Q: What does r2SCAN+rVV10 give for Ca and La on each other's sites in RbCaLaBr6 (P-31c) (charge: 0)?
A: The site-exchange energy for two neighboring atoms is 0.33 eV.